Computed values

| crystal | symmetry | functional | remark | formation energy referenced to the C222 phases of GeSi2O6 and SnSi2O6 [meV atom⁻¹] |
|---|---|---|---|---|
| SnGeSi4O12 | C222 | PBE0 | doubtful: it includes the strain energy of another functional's geometry | 4.504 |